Relaxed structures from a DFT study of an O vacancy near the interface of amorphous La2O3 on amorphous SiO2

They can include metastable forms and reference structures, such as a clean host or a free molecule. Learned potentials proposed many of the starting structures, and made any amorphous part.

A periodic cell (La36O123Si35), relaxed in HSE06:
194
Lattice="11 0 0 0 11 0 0 0 26.0342" pbc="T T T"
O 4.723 5.691 0.018
La 4.793 10.459 0.1
O 5.618 8.117 0.243
O 0.927 8.072 0.393
La 1.311 0.898 0.465
O 7.368 10.838 0.502
O 9.922 0.45 0.813
La 8.679 2.97 0.761
O 2.737 3.288 0.799
O 0.105 3.493 0.782
La 10.489 6.103 0.854
O 2.933 10.519 1.153
La 2.944 6.95 1.283
O 6.165 3.199 1.449
O 8.81 4.934 2.174
La 7.162 9.099 2.395
O 5.34 10.611 2.415
O 1.112 6.009 2.494
La 6.439 5.254 2.67
O 8.615 2.111 2.842
O 1.3 1.19 2.852
O 4.089 5.631 2.881
O 9.414 8.377 3.115
La 10.072 0.17 3.286
O 2.862 8.28 3.281
La 2.563 3.786 3.352
La 6.358 1.521 3.471
La 3.035 10.778 3.569
O 6.397 7.415 3.768
La 0.594 7.786 3.928
O 4 2.18 4.078
O 7.881 10.467 4.167
La 9.396 3.859 4.382
O 6.816 3.988 4.477
O 0.7 10.018 4.625
La 4.105 7.039 4.808
O 0.799 3.819 4.952
O 10.017 1.632 5.102
La 8.319 7.991 5.375
O 3.524 4.925 5.562
O 9.341 5.956 5.697
O 6.356 1.386 5.798
La 1.138 1.632 5.945
O 1.8 7.427 5.921
O 2.966 10.863 6.087
La 5.254 3.396 6.193
La 8.409 0.557 6.405
La 1.429 5.248 6.81
O 9.353 9.209 6.981
La 1.254 9.501 6.986
O 8.713 3.075 7.533
O 1.576 3.001 7.717
O 10.849 0.568 7.806
La 4.836 10.577 7.79
La 8.479 5.324 7.925
O 6.112 4.597 8.179
O 4.846 1.867 8.263
O 7.348 0.19 8.47
O 10.8 5.389 8.572
O 2.768 9.701 8.619
O 2.844 5.482 8.829
La 10.602 2.836 9.142
La 7.031 2.427 9.187
La 4.827 6.652 9.193
La 9.449 10.164 9.271
La 3.2 3.017 9.379
O 5.137 9.044 9.769
O 8.533 4.36 10.112
O 9.246 1.343 10.286
La 1.136 6.104 10.429
O 0.188 8.704 10.566
O 1.181 3.733 10.707
O 2.61 1.203 10.832
La 2.764 9.773 10.856
O 6.161 6.549 11.111
O 3.196 7.205 11.176
O 4.189 3.791 11.515
O 8.515 9.849 11.477
O 6.538 2.322 11.566
La 6.386 8.871 11.622
La 8.019 5.263 12.059
La 8.584 1.154 12.374
Si 5.405 3.129 12.38
O 4.826 10.493 12.422
La 2.017 2.575 12.517
O 10.745 6.258 12.638
La 10.291 8.756 12.685
La 4.265 6.065 12.829
O 0.087 1.498 13.123
O 1.561 9.719 13.123
O 6.029 4.395 13.161
O 8.873 3.379 13.285
O 1.99 5.003 13.278
O 8.218 7.537 13.334
O 4.612 2.051 13.356
Si 4.756 0.449 13.692
O 5.71 7.69 13.843
Si 0.614 5.617 13.851
O 9.592 10.699 14.088
O 3.382 0.189 14.513
Si 10.671 0.806 14.531
O 6.134 0.318 14.589
Si 7.157 7.718 14.55
Si 2.084 10.207 14.552
O 10.758 4.531 14.719
Si 9.486 3.512 14.759
O 0.986 6.841 14.919
O 0.939 0.116 15.302
O 7.392 9.13 15.338
O 9.966 2.063 15.351
O 3.556 6.372 15.443
O 2.537 8.901 15.415
O 8.295 4.099 15.711
O 7.414 6.585 15.694
Si 2.248 7.367 15.769
Si 6.723 10.486 15.865
O 5.657 4.758 16.195
Si 7.255 5.141 16.368
Si 4.249 5.415 16.614
O 7.797 0.361 16.712
O 5.464 10.17 16.835
O 3.114 4.312 16.957
O 2.1 7.307 17.384
O 0.975 2.883 17.738
O 4.491 6.388 17.884
Si 8.287 1.124 18.045
O 7.618 5.156 17.962
O 9.897 1.307 18.134
O 7.581 2.573 18.181
Si 2.382 3.539 18.173
Si 3.348 7.412 18.427
Si 5.204 9.856 18.388
O 3.932 8.892 18.53
O 3.416 2.382 18.605
Si 10.763 2.526 18.757
O 9.774 3.804 18.918
Si 8.154 3.928 18.869
O 6.548 9.151 19
O 4.858 0.229 19.176
O 7.868 0.334 19.384
O 1.975 4.538 19.394
Si 3.795 1.295 19.73
O 2.886 6.933 19.874
Si 7.591 9.887 20.003
O 2.467 0.516 20.221
O 0.397 2.146 20.21
O 9.033 9.181 20.258
O 7.625 4.063 20.386
Si 2.52 5.521 20.553
Si 1.137 0.962 21.041
O 4.442 2.143 20.954
O 3.846 4.79 21.104
O 0.086 10.753 21.104
O 0.305 8.166 21.252
Si 10.258 9.394 21.32
O 6.758 10.038 21.373
Si 4.425 3.49 21.84
O 1.511 5.923 21.766
Si 7.472 3.826 21.964
Si 1.332 7.467 22.293
O 2.841 8.115 22.288
O 5.897 3.836 22.352
O 1.672 1.449 22.494
O 8.061 2.386 22.452
O 8.143 5.042 22.765
O 9.567 9.476 22.768
Si 6.309 10.047 22.892
O 3.543 3.235 23.176
O 4.761 9.664 23.183
O 6.433 0.532 23.509
Si 3.848 8.355 23.508
Si 2.492 2.097 23.733
O 7.197 8.984 23.719
Si 7.588 1.646 23.827
O 4.85 7.142 23.842
O 0.826 7.736 23.8
O 9.095 7.144 23.938
Si 8.786 8.71 23.932
Si 8.363 5.718 24.213
O 8.827 0.862 24.536
O 1.394 2.902 24.636
O 3.382 1.243 24.773
O 6.997 2.696 24.865
O 3.017 8.644 24.89
O 0.921 10.274 24.853
O 6.972 6.104 24.962
Si 1.305 8.762 25.025
O 9.221 4.869 25.232
Si 5.57 6.834 25.289
O 9.165 9.313 25.382
La 4.891 3.408 25.688
O 1.558 5.437 25.756
Si 8.817 10.848 25.847
Si 1.448 3.874 26

A periodic cell (La36O123Si35), relaxed in HSE06:
194
Lattice="11 0 0 0 11 0 0 0 26.0342" pbc="T T T"
Si 1.353 3.864 0.055
O 5.59 8.125 0.197
O 0.901 8.169 0.262
La 1.252 0.816 0.446
O 7.336 10.812 0.452
O 9.878 0.408 0.838
La 8.706 2.993 0.798
O 0.091 3.223 0.837
O 2.701 3.345 0.87
La 10.302 6.428 0.923
O 2.956 10.409 1.029
La 2.8 7.095 1.274
O 6.075 3.294 1.544
O 8.821 4.911 2.236
La 7.163 9.06 2.33
O 5.339 10.705 2.31
O 0.994 6.122 2.486
O 9.4 8.159 2.56
La 6.481 5.375 2.725
O 1.175 0.71 2.857
O 8.578 2.074 2.901
O 4.107 5.828 2.859
La 9.975 0.09 3.314
La 2.679 4.055 3.326
O 2.651 8.34 3.351
La 3.164 10.676 3.38
La 6.373 1.56 3.455
O 6.412 7.494 3.874
La 0.349 7.585 4.144
O 7.797 10.419 4.075
O 3.67 2.205 4.253
La 9.45 3.956 4.354
O 6.862 4.103 4.481
O 0.891 4.056 4.858
La 4.062 7.224 4.853
O 10.227 1.713 5.031
O 10.3 9.404 5.241
O 9.431 6.158 5.539
La 8.233 8.21 5.537
La 1.43 1.787 5.624
O 3.66 5.057 5.574
O 6.501 1.575 5.732
O 2.337 10.677 5.654
O 1.789 7.414 6.03
La 5.398 3.561 6.25
La 8.573 0.842 6.413
La 1.612 5.235 6.877
La 1.203 9.512 7.127
O 8.831 3.028 7.507
O 1.604 2.858 7.672
O 10.576 0.202 7.851
O 8.714 8.05 7.869
La 8.727 5.676 7.965
La 5.128 10.498 8.004
O 6.319 4.818 8.128
O 5.004 2.006 8.254
O 7.402 0.17 8.37
O 10.96 5.355 8.589
O 2.881 10.034 8.629
O 2.981 5.328 8.881
La 10.626 2.792 9.103
La 7.146 2.607 9.186
La 4.942 6.576 9.187
La 9.247 9.954 9.29
La 3.202 2.827 9.391
O 5.348 8.982 9.724
O 8.608 4.471 10.102
O 9.178 1.402 10.281
La 1.254 5.993 10.502
O 0.324 8.722 10.63
O 1.19 3.655 10.717
O 2.602 1.154 10.939
La 2.671 9.759 10.866
O 6.207 6.531 11.188
O 3.268 7.194 11.152
O 6.576 2.345 11.537
O 4.205 3.766 11.498
O 8.514 9.823 11.541
La 6.395 8.831 11.724
La 8.079 5.271 12.095
La 8.612 1.16 12.367
Si 5.428 3.118 12.363
O 4.8 10.452 12.419
La 2.032 2.57 12.569
O 10.715 6.239 12.643
La 10.329 8.754 12.722
La 4.32 6.047 12.831
O 0.104 1.487 13.15
O 6.044 4.374 13.165
O 1.989 5.042 13.201
O 1.566 9.715 13.159
O 4.643 2.026 13.331
O 8.895 3.375 13.315
O 8.231 7.549 13.377
Si 4.761 0.426 13.677
Si 0.62 5.617 13.837
O 5.729 7.674 13.91
O 9.618 10.682 14.113
O 3.396 0.195 14.524
O 6.149 0.283 14.556
Si 10.689 0.793 14.557
Si 7.183 7.718 14.605
Si 2.105 10.205 14.581
O 10.816 4.503 14.716
Si 9.522 3.503 14.783
O 1.004 6.846 14.892
O 0.961 0.109 15.334
O 9.994 2.056 15.377
O 3.564 6.335 15.424
O 2.575 8.886 15.419
O 7.406 9.132 15.392
O 8.351 4.115 15.743
O 7.462 6.589 15.739
Si 2.272 7.349 15.752
Si 6.738 10.507 15.867
O 5.698 4.753 16.191
Si 7.292 5.141 16.398
Si 4.278 5.393 16.6
O 7.814 0.419 16.667
O 3.16 4.272 16.943
O 5.483 10.232 16.853
O 2.112 7.277 17.363
O 0.994 2.866 17.724
O 4.514 6.382 17.856
Si 8.295 1.157 18.018
O 7.635 5.174 17.994
O 9.905 1.319 18.136
O 7.598 2.606 18.182
Si 2.402 3.521 18.16
Si 3.366 7.402 18.397
Si 5.201 9.868 18.392
O 3.934 8.89 18.477
O 3.42 2.368 18.632
Si 10.781 2.534 18.753
O 9.803 3.821 18.909
Si 8.184 3.945 18.892
O 6.533 9.15 19.012
O 4.837 0.211 19.217
O 7.838 0.352 19.329
O 1.98 4.547 19.349
Si 3.784 1.287 19.77
O 2.918 6.924 19.844
Si 7.597 9.913 19.973
O 0.406 2.162 20.21
O 9.047 9.221 20.194
O 2.452 0.516 20.263
O 7.678 4.072 20.417
Si 2.522 5.518 20.517
O 4.434 2.135 20.991
Si 1.126 0.989 21.076
O 3.83 4.776 21.086
O 0.317 8.198 21.142
O 0.06 10.792 21.154
Si 10.255 9.406 21.28
O 6.812 10.111 21.362
O 1.491 5.936 21.701
Si 4.416 3.499 21.854
Si 7.471 3.829 21.99
Si 1.329 7.491 22.193
O 2.839 8.13 22.186
O 5.892 3.868 22.337
O 1.66 1.514 22.513
O 8.025 2.382 22.486
O 9.539 9.39 22.715
O 8.149 5.013 22.831
Si 6.307 10.079 22.86
O 4.748 9.697 23.073
O 3.542 3.276 23.198
Si 3.843 8.384 23.404
O 6.405 0.539 23.541
O 0.803 7.774 23.688
O 7.166 9.001 23.695
Si 2.477 2.152 23.765
O 4.858 7.188 23.757
Si 7.556 1.66 23.871
Si 8.749 8.698 23.913
O 9.005 7.129 24.021
Si 8.29 5.693 24.288
O 8.817 0.885 24.546
O 1.393 2.951 24.674
O 0.91 10.334 24.709
O 3.374 1.286 24.792
O 2.998 8.682 24.767
O 6.958 2.693 24.923
Si 1.294 8.821 24.888
O 6.845 6.016 24.978
Si 5.471 6.844 25.246
O 9.169 9.328 25.334
O 9.148 4.911 25.358
La 4.842 3.485 25.745
Si 8.797 10.842 25.833
O 1.345 5.435 25.894
O 4.509 5.768 25.959
La 4.828 10.495 26.01

A periodic cell (La36O123Si35, charge -1, net moment 1 μB), relaxed in HSE06:
194
Lattice="11 0 0 0 11 0 0 0 26.0342" pbc="T T T"
La 4.835 10.442 0.148
O 5.643 8.11 0.228
O 0.944 8.153 0.375
La 1.33 0.943 0.456
O 7.392 10.835 0.524
O 9.947 0.461 0.794
La 8.696 3.003 0.775
O 0.083 3.359 0.787
O 2.697 3.371 0.798
La 10.325 6.336 0.979
O 2.958 10.569 1.155
La 2.85 6.916 1.288
O 6.099 3.182 1.465
O 8.757 4.89 2.214
La 7.261 8.998 2.365
O 5.37 10.546 2.428
O 1.025 6.046 2.522
O 9.486 8.05 2.609
La 6.407 5.241 2.694
O 8.58 2.072 2.846
O 1.328 1.196 2.887
O 4.047 5.622 2.875
La 10.107 0.224 3.256
O 2.785 8.258 3.294
La 6.329 1.509 3.432
La 2.565 3.758 3.361
La 3.028 10.71 3.571
O 6.394 7.394 3.769
La 0.496 7.741 4
O 4.029 2.172 4.077
O 8.069 10.188 4.2
La 9.358 3.866 4.423
O 6.816 3.988 4.484
O 0.622 9.973 4.604
La 4.06 7.032 4.809
O 0.806 3.825 4.953
O 10.025 1.643 5.075
La 8.165 7.972 5.524
O 3.559 4.896 5.569
O 6.451 1.361 5.717
O 9.315 5.99 5.689
La 1.157 1.612 5.92
O 1.814 7.395 5.954
O 2.916 10.837 6.043
La 5.288 3.357 6.199
La 8.486 0.514 6.42
La 1.475 5.204 6.828
O 9.353 9.167 7.007
La 1.243 9.489 7.009
O 8.742 3.03 7.531
O 10.851 0.535 7.737
O 1.617 2.944 7.707
La 4.874 10.504 7.815
La 8.532 5.332 8.01
O 4.867 1.828 8.215
O 6.134 4.563 8.19
O 7.325 0.135 8.438
O 10.839 5.292 8.561
O 2.784 9.697 8.607
O 2.868 5.412 8.841
La 10.62 2.754 9.11
La 7.061 2.388 9.173
La 4.857 6.594 9.179
La 9.414 10.052 9.316
La 3.23 2.952 9.377
O 5.173 8.958 9.708
O 8.547 4.246 10.116
O 9.241 1.292 10.252
La 1.142 6.001 10.45
O 0.265 8.923 10.577
O 1.196 3.683 10.707
O 2.616 1.169 10.835
La 2.68 9.724 10.856
O 6.029 6.47 11.186
O 3.129 7.175 11.176
O 6.538 2.3 11.55
O 4.188 3.761 11.513
O 8.504 9.91 11.543
La 6.423 8.815 11.571
La 8.024 5.295 11.995
La 8.606 1.176 12.359
Si 5.417 3.113 12.374
O 4.861 10.456 12.398
La 2.047 2.544 12.522
O 10.771 6.262 12.652
La 10.27 8.759 12.673
La 4.274 6.054 12.82
O 0.093 1.505 13.122
O 6.034 4.368 13.167
O 1.545 9.696 13.154
O 4.623 2.02 13.338
O 8.888 3.423 13.28
O 1.988 4.967 13.294
O 8.212 7.542 13.35
Si 4.776 0.416 13.659
Si 0.626 5.613 13.866
O 5.703 7.703 13.856
O 9.608 10.701 14.108
O 3.4 0.165 14.487
Si 10.68 0.817 14.531
O 6.142 0.307 14.58
Si 7.149 7.725 14.557
Si 2.087 10.209 14.563
Si 9.488 3.533 14.756
O 10.757 4.554 14.754
O 1.009 6.839 14.929
O 0.963 0.152 15.306
O 9.969 2.079 15.343
O 7.393 9.125 15.372
O 3.572 6.389 15.458
O 2.534 8.918 15.454
O 8.298 4.098 15.728
O 7.41 6.589 15.703
Si 2.26 7.376 15.779
Si 6.732 10.495 15.861
O 5.661 4.758 16.212
Si 7.259 5.147 16.372
Si 4.261 5.431 16.623
O 7.807 0.388 16.694
O 5.479 10.207 16.852
O 3.123 4.332 16.971
O 2.107 7.308 17.396
O 0.984 2.904 17.74
O 4.505 6.403 17.896
Si 8.294 1.149 18.025
O 7.62 5.176 17.971
O 9.904 1.33 18.125
O 7.586 2.595 18.181
Si 2.386 3.564 18.183
Si 3.358 7.428 18.43
Si 5.207 9.88 18.397
O 3.936 8.912 18.524
O 3.417 2.407 18.624
Si 10.767 2.548 18.751
O 9.781 3.827 18.913
Si 8.161 3.949 18.872
O 6.541 9.171 19.028
O 4.854 0.247 19.193
O 7.87 0.357 19.361
O 1.971 4.565 19.4
Si 3.798 1.319 19.748
O 2.896 6.958 19.879
Si 7.598 9.922 20.004
O 2.469 0.544 20.241
O 0.394 2.167 20.206
O 9.04 9.212 20.244
O 7.646 4.078 20.395
Si 2.525 5.548 20.556
O 4.453 2.168 20.966
Si 1.135 0.995 21.052
O 3.857 4.817 21.089
O 0.088 10.781 21.116
O 0.303 8.19 21.234
Si 10.26 9.419 21.315
O 6.792 10.113 21.382
Si 4.434 3.524 21.84
O 1.517 5.954 21.768
Si 7.485 3.834 21.973
O 5.907 3.876 22.346
Si 1.332 7.503 22.285
O 2.835 8.156 22.266
O 1.662 1.508 22.496
O 8.045 2.38 22.451
O 8.188 5.018 22.791
O 9.557 9.489 22.755
Si 6.304 10.095 22.891
O 4.755 9.703 23.127
O 3.54 3.288 23.167
O 6.404 0.568 23.537
Si 3.846 8.402 23.483
Si 2.475 2.167 23.738
O 7.185 9.029 23.718
Si 7.576 1.669 23.845
O 4.844 7.186 23.812
O 0.824 7.791 23.785
O 9.052 7.164 23.922
Si 8.772 8.732 23.922
Si 8.352 5.728 24.234
O 8.814 0.869 24.533
O 1.38 2.987 24.62
O 3.365 1.318 24.781
O 0.939 10.336 24.814
O 7.003 2.734 24.873
O 6.921 6.081 24.922
O 3.027 8.697 24.864
Si 1.315 8.824 25.006
O 9.2 4.944 25.306
Si 5.537 6.839 25.265
O 9.175 9.328 25.366
La 4.856 3.419 25.696
O 1.406 5.488 25.82
Si 8.83 10.86 25.848
Si 1.365 3.921 26.023
O 4.651 5.712 26.003

A periodic cell (La36O123Si35, charge -2), relaxed in HSE06:
194
Lattice="11 0 0 0 11 0 0 0 26.0342" pbc="T T T"
O 5.627 8.091 0.22
La 4.858 10.428 0.179
O 0.951 8.167 0.348
La 1.339 0.945 0.462
O 7.402 10.822 0.525
O 9.953 0.469 0.788
La 8.688 3.015 0.788
O 0.075 3.353 0.774
O 2.688 3.368 0.796
La 10.322 6.36 0.96
O 2.96 10.551 1.144
La 2.842 6.939 1.291
O 6.103 3.207 1.466
O 8.762 4.901 2.215
La 7.295 8.994 2.417
O 5.374 10.549 2.431
O 1.012 6.072 2.511
O 9.511 8.064 2.51
La 6.416 5.265 2.724
O 8.567 2.079 2.843
O 4.053 5.635 2.849
O 1.324 1.188 2.862
La 10.108 0.237 3.258
O 2.768 8.262 3.29
La 6.318 1.522 3.449
La 2.58 3.786 3.371
La 3.009 10.693 3.576
O 6.408 7.401 3.798
La 0.444 7.736 4.013
O 4.025 2.183 4.072
O 8.093 10.159 4.232
La 9.357 3.888 4.431
O 6.82 3.999 4.487
O 0.626 9.966 4.562
La 4.033 7.05 4.819
O 0.804 3.872 4.941
O 10.046 1.674 5.046
O 3.568 4.899 5.545
O 6.486 1.394 5.705
O 9.251 6.026 5.692
La 8.08 8.002 5.672
La 1.19 1.635 5.905
O 1.795 7.393 5.941
O 2.895 10.85 6.018
La 5.301 3.363 6.221
La 8.537 0.558 6.454
La 1.503 5.207 6.841
O 9.449 9.214 6.985
La 1.197 9.505 7.005
O 8.744 2.948 7.546
O 10.898 0.588 7.665
O 1.667 2.949 7.692
La 4.852 10.481 7.827
La 8.559 5.319 8.056
O 4.871 1.826 8.203
O 6.143 4.553 8.18
O 7.308 0.099 8.425
O 10.848 5.219 8.535
O 2.746 9.716 8.593
O 2.881 5.414 8.84
La 10.645 2.697 9.094
La 7.069 2.353 9.181
La 4.885 6.601 9.162
La 9.367 9.954 9.345
La 3.252 2.959 9.383
O 5.093 8.965 9.742
O 8.552 4.184 10.119
O 9.239 1.256 10.232
La 1.111 5.98 10.453
O 0.263 9.008 10.576
O 1.205 3.675 10.712
O 2.632 1.173 10.83
La 2.679 9.71 10.848
O 5.967 6.447 11.212
O 3.058 7.165 11.208
O 4.188 3.755 11.531
La 6.438 8.785 11.549
O 6.538 2.297 11.564
O 8.483 9.938 11.587
La 8.02 5.316 11.957
La 8.623 1.187 12.345
Si 5.422 3.114 12.392
O 4.875 10.453 12.4
La 2.061 2.528 12.521
O 10.8 6.251 12.673
La 10.255 8.745 12.656
La 4.255 6.051 12.815
O 0.098 1.505 13.127
O 6.031 4.367 13.189
O 1.543 9.684 13.166
O 8.905 3.446 13.276
O 4.626 2.017 13.353
O 1.992 4.925 13.353
O 8.214 7.521 13.373
Si 4.78 0.41 13.657
Si 0.635 5.6 13.894
O 5.697 7.702 13.866
O 9.608 10.702 14.119
O 3.403 0.159 14.488
Si 10.678 0.818 14.533
O 6.138 0.307 14.593
Si 7.14 7.716 14.563
Si 2.085 10.209 14.566
Si 9.485 3.54 14.756
O 10.743 4.573 14.8
O 1.019 6.834 14.952
O 0.966 0.159 15.312
O 9.966 2.084 15.343
O 7.392 9.115 15.383
O 3.583 6.402 15.477
O 2.532 8.928 15.478
O 8.283 4.086 15.732
O 7.388 6.591 15.727
Si 2.266 7.383 15.791
Si 6.731 10.487 15.859
O 5.655 4.742 16.234
Si 7.254 5.14 16.374
Si 4.263 5.434 16.631
O 7.805 0.376 16.7
O 5.477 10.198 16.856
O 3.118 4.341 16.981
O 2.113 7.312 17.41
O 0.989 2.895 17.743
O 4.511 6.399 17.911
Si 8.297 1.145 18.02
O 7.624 5.172 17.974
O 9.907 1.324 18.12
O 7.59 2.591 18.178
Si 2.388 3.56 18.185
Si 3.364 7.425 18.439
Si 5.213 9.876 18.4
O 3.945 8.907 18.549
O 3.423 2.403 18.619
Si 10.77 2.54 18.749
O 9.786 3.82 18.912
Si 8.165 3.944 18.868
O 6.551 9.171 19.026
O 4.862 0.246 19.195
O 7.878 0.362 19.363
O 1.969 4.55 19.412
Si 3.802 1.317 19.745
O 2.893 6.949 19.883
Si 7.612 9.922 19.996
O 2.472 0.541 20.234
O 0.391 2.155 20.206
O 9.056 9.211 20.218
O 7.653 4.071 20.392
Si 2.528 5.54 20.56
O 4.456 2.166 20.962
Si 1.141 0.989 21.053
O 3.867 4.815 21.084
O 0.102 10.768 21.119
O 0.302 8.175 21.217
Si 10.265 9.409 21.303
O 6.821 10.108 21.381
Si 4.437 3.521 21.839
O 1.521 5.947 21.772
Si 7.489 3.834 21.971
O 2.832 8.162 22.244
O 5.912 3.868 22.339
Si 1.334 7.502 22.275
O 1.67 1.507 22.491
O 8.057 2.388 22.456
O 9.545 9.474 22.733
O 8.182 5.029 22.779
Si 6.305 10.109 22.881
O 4.752 9.717 23.074
O 3.537 3.29 23.158
O 6.397 0.587 23.513
Si 3.85 8.419 23.455
Si 2.478 2.168 23.74
O 7.178 9.056 23.732
Si 7.575 1.674 23.847
O 4.859 7.21 23.777
O 0.821 7.801 23.767
O 9.021 7.17 23.92
Si 8.764 8.741 23.919
Si 8.332 5.729 24.232
O 8.806 0.862 24.527
O 1.379 2.99 24.611
O 3.372 1.325 24.778
O 3.032 8.711 24.833
O 0.946 10.352 24.784
O 6.998 2.735 24.874
O 6.893 6.059 24.912
Si 1.323 8.841 24.985
Si 5.512 6.835 25.244
O 9.188 4.946 25.296
O 9.195 9.335 25.35
La 4.849 3.426 25.714
O 1.4 5.488 25.812
Si 8.837 10.859 25.848
O 4.592 5.716 25.944
Si 1.359 3.923 26.019

A periodic cell (La36O123Si35, net moment 2 μB), relaxed in HSE06:
194
Lattice="11 0 0 0 11 0 0 0 26.0342" pbc="T T T"
O 4.7 5.702 0.016
La 4.776 10.466 0.071
O 5.615 8.123 0.237
O 0.913 8.078 0.383
La 1.299 0.893 0.458
O 7.355 10.843 0.5
O 9.91 0.444 0.816
La 8.676 2.972 0.773
O 2.734 3.289 0.8
O 0.101 3.489 0.794
La 10.478 6.114 0.875
O 2.927 10.507 1.137
La 2.922 6.963 1.278
O 6.159 3.217 1.453
O 8.803 4.944 2.19
La 7.131 9.116 2.374
O 5.332 10.598 2.408
O 1.102 6.034 2.506
La 6.442 5.252 2.671
O 1.288 1.164 2.84
O 8.613 2.115 2.849
O 4.083 5.647 2.877
O 9.415 8.355 3.151
La 10.07 0.161 3.288
La 2.579 3.779 3.347
O 2.85 8.277 3.289
La 6.357 1.517 3.484
La 3.035 10.769 3.554
O 6.381 7.428 3.801
La 0.603 7.774 3.991
O 3.987 2.153 4.051
O 7.858 10.472 4.127
La 9.403 3.859 4.41
O 6.829 3.999 4.477
O 0.696 10.011 4.652
La 4.092 7.035 4.791
O 0.825 3.81 4.943
O 10.035 1.635 5.085
La 8.321 7.975 5.306
O 3.566 4.92 5.558
O 9.384 5.982 5.699
O 6.359 1.375 5.8
La 1.156 1.611 5.911
O 1.851 7.419 5.96
O 3.021 10.819 6.068
La 5.301 3.418 6.226
La 8.447 0.557 6.419
La 1.48 5.209 6.831
O 9.176 9.236 6.942
La 1.363 9.526 7.042
O 8.77 3.057 7.53
O 1.606 2.945 7.697
O 10.885 0.494 7.758
La 4.935 10.617 7.799
La 8.581 5.376 7.998
O 6.197 4.716 8.081
O 4.882 1.914 8.269
O 7.31 0.206 8.445
O 10.864 5.309 8.571
O 2.897 9.73 8.65
O 2.855 5.405 8.84
La 10.624 2.767 9.124
La 7.087 2.448 9.189
La 4.839 6.633 9.22
La 9.408 10.085 9.293
La 3.19 2.962 9.409
O 5.402 8.883 9.553
O 8.547 4.278 10.102
O 9.224 1.316 10.245
La 1.155 6.009 10.467
O 0.277 8.995 10.561
O 1.179 3.704 10.727
O 2.561 1.192 10.866
La 2.589 9.789 10.895
O 3.172 7.208 11.137
O 6.033 6.47 11.197
O 4.182 3.777 11.514
O 8.499 9.924 11.521
O 6.544 2.334 11.55
La 6.429 8.823 11.555
La 8.025 5.304 12.009
O 4.846 10.468 12.349
La 8.597 1.184 12.365
Si 5.41 3.129 12.379
La 2.031 2.581 12.567
O 10.753 6.287 12.656
La 10.239 8.772 12.675
La 4.278 6.078 12.839
O 0.096 1.495 13.119
O 6.021 4.383 13.178
O 1.513 9.661 13.175
O 4.617 2.019 13.325
O 8.89 3.426 13.27
O 1.98 5.013 13.265
O 8.186 7.558 13.332
Si 4.763 0.409 13.631
Si 0.617 5.635 13.865
O 5.686 7.723 13.857
O 9.599 10.701 14.099
O 3.381 0.152 14.445
Si 10.675 0.813 14.531
O 6.124 0.283 14.555
Si 7.134 7.733 14.555
Si 2.073 10.194 14.573
O 10.769 4.544 14.732
Si 9.488 3.534 14.75
O 0.998 6.843 14.942
O 0.954 0.146 15.309
O 9.962 2.077 15.333
O 7.391 9.125 15.372
O 3.562 6.382 15.465
O 2.531 8.914 15.47
O 8.298 4.103 15.715
O 7.401 6.583 15.683
Si 2.252 7.371 15.795
Si 6.711 10.49 15.855
O 5.655 4.753 16.206
Si 7.253 5.144 16.365
Si 4.252 5.414 16.626
O 7.776 0.389 16.692
O 5.452 10.193 16.835
O 3.115 4.309 16.959
O 2.099 7.293 17.41
O 0.972 2.886 17.737
O 4.493 6.376 17.906
Si 8.274 1.137 18.029
O 7.618 5.168 17.961
O 9.885 1.318 18.12
O 7.57 2.586 18.183
Si 2.377 3.544 18.175
Si 3.352 7.406 18.442
Si 5.197 9.862 18.384
O 3.932 8.889 18.528
O 3.408 2.389 18.621
Si 10.754 2.531 18.749
O 9.769 3.811 18.917
Si 8.15 3.94 18.867
O 6.539 9.157 18.999
O 4.846 0.228 19.184
O 7.86 0.34 19.367
O 1.967 4.549 19.39
Si 3.786 1.295 19.738
O 2.896 6.936 19.894
Si 7.584 9.898 19.995
O 2.456 0.517 20.228
O 0.385 2.146 20.204
O 9.023 9.19 20.258
O 7.626 4.072 20.388
Si 2.513 5.522 20.556
Si 1.125 0.968 21.041
O 4.433 2.135 20.969
O 3.831 4.781 21.112
O 0.073 10.761 21.114
O 0.296 8.172 21.245
Si 10.248 9.399 21.32
O 6.754 10.06 21.369
Si 4.419 3.487 21.846
O 1.499 5.925 21.765
Si 7.467 3.827 21.963
Si 1.321 7.471 22.285
O 2.828 8.122 22.284
O 5.892 3.841 22.352
O 1.659 1.466 22.492
O 8.048 2.384 22.453
O 8.143 5.033 22.776
O 9.56 9.47 22.771
Si 6.301 10.053 22.886
O 3.544 3.236 23.189
O 4.752 9.669 23.177
O 6.421 0.532 23.519
Si 3.837 8.36 23.5
Si 2.481 2.102 23.735
O 7.184 8.984 23.71
Si 7.579 1.648 23.83
O 4.84 7.148 23.837
O 0.815 7.737 23.793
O 9.078 7.143 23.948
Si 8.773 8.709 23.932
Si 8.352 5.714 24.223
O 8.82 0.863 24.536
O 1.385 2.908 24.641
O 3.365 1.238 24.773
O 0.906 10.276 24.843
O 6.99 2.696 24.872
O 3.006 8.65 24.882
O 6.951 6.091 24.959
Si 1.292 8.765 25.015
O 9.209 4.875 25.252
Si 5.556 6.837 25.285
O 9.146 9.313 25.384
La 4.887 3.422 25.686
O 1.544 5.44 25.772
Si 8.806 10.85 25.845
Si 1.439 3.876 26.008
